Computed values

r2SCAN+U+rVV10 predicts that Fe7Sb10O18Cl8 (P-1) has a single-layer total magnetization of 4 μB per formula unit, a geometric thickness of one layer (without vdW radii) of 5.28 Å, a center-to-center distance between adjacent layers in the bulk of 7.33 Å and a shortest distance between atoms in adjacent layers of 3.37 Å.